Simulation summary

Randomly distributed Pt_Co substitutional defects in cobalt disilicide (CoSi2) (space group Fm-3m, No. 225) (36% of Co sites, equivalent to 12.1 per 100 total lattice sites) was studied in PBEsol, where its d_min(Pt–Pt) equals 3.80 Å, its minimum interatomic distance r_min for Pt-Co pairs equals 3.77 Å, its minimum interatomic distance r_min for Pt-Si pairs equals 2.40 Å, its d_min(Co–Co) equals 3.74 Å, its minimum interatomic distance r_min for Co-Si pairs equals 2.24 Å and its d_min(Si–Si) equals 2.46 Å.

Within PBEsol, randomly distributed Pt_Mo substitutional defects in molybdenum (Mo) (space group Im-3m, No. 229) (concentration of 3.0 per 100 host sites) is found to have a d_min(Pt–Pt) of 2.86 Å, a minimum interatomic distance r_min for Pt-Mo pairs of 2.65 Å and a d_min(Mo–Mo) of 2.59 Å.